DFT results

ordered Ta$_{0.75}$Nb$_{0.25}$P (Pmm2)
functional: SCAN
remark: doubtful: it includes the strain energy of another functional's geometry
formation energy: -0.95 eV per atom

PbCdSeTe (R3m)
functional: DFT-PBE
formation energy: -0.42 eV per atom

ZnNi2O4 (Fd-3m)
functional: DFT-PBE
formation energy: -0.99 eV per atom

InPtY (P-62m)
functional: DFT (r2SCAN)
formation energy: -1.14 eV per atom

BiS$_{4}$SbSn (R3m)
functional: rVV10
formation energy: -0.47 eV per atom

Nb$_{2}$Si (P-3m1)
functional: DFT-PBE
remark: doubtful: it includes the strain energy of another functional's geometry
formation energy: -0.08 eV per atom

Al$_{3}$As$_{4}$B (P-43m)
functional: DFT-PBEsol
formation energy: -0.20 eV per atom

HfO$_{9}$Pb$_{3}$Sn$_{2}$ (Cmmm)
functional: DFT (r2SCAN)
formation energy: -2.01 eV per atom

HfSiC2 (P3m1)
functional: DFT (r2SCAN)
remark: doubtful: it includes the strain energy of another functional's geometry
formation energy: -0.24 eV per atom

Nb2Ni3Ag (R-3m)
functional: PET-OMat-S (machine-learned potential)
formation energy: 0.10 eV per atom

Cu$_{3}$IrNb$_{4}$ (P4/mmm)
functional: RPBE
formation energy: -0.07 eV per atom

MgCNi3 (Pm-3m)
functional: DFT (LDA)
formation energy: -0.20 eV per atom

Li$_{4}$N$_{2}$Pb (I4$_{1}$/amd)
functional: DFT-PBEsol
formation energy: -0.16 eV per atom

HfS$_{2}$Se$_{2}$Zr (P-3m1)
functional: PET-OMat-S+D3(BJ) (machine-learned potential)
formation energy: -1.52 eV per atom

CdSe$_{4}$Sn$_{3}$ (P4mm)
functional: rev-vdW-DF2
formation energy: -0.29 eV per atom

As$_{4}$CdHgMg$_{4}$ (Pm)
functional: MACE-MPA-0 (machine-learned potential)
formation energy: -0.37 eV per atom

ordered GeS$_{1.5}$Se$_{0.5}$ (P3m1)
functional: PBE+D3(BJ)
formation energy: -0.28 eV per atom

CdMg$_{2}$Se$_{4}$Zn (R-3m)
functional: DFT-PBEsol
formation energy: -0.82 eV per atom

BiPSeTe2 (R3m)
functional: MS2
remark: doubtful: it includes the strain energy of another functional's geometry
formation energy: 0.02 eV per atom

Ru$_{3}$Sn$_{2}$ (R-3m)
functional: PET-OMat-S (machine-learned potential)
formation energy: 0.09 eV per atom

O$_{7}$Sc$_{3}$Ta (C222$_{1}$)
functional: DFT-PBE
remark: doubtful: it includes the strain energy of another functional's geometry
formation energy: -3.26 eV per atom

Al$_{2}$O$_{8}$TaV (P2)
functional: DFT-PBEsol
formation energy: -2.84 eV per atom

Pb2TiSiO6 (P4/mmm)
functional: DFT-PBEsol
formation energy: -2.19 eV per atom

Hf2VNb3N6 (P3m1)
functional: MACE-MPA-0 (machine-learned potential)
formation energy: -1.25 eV per atom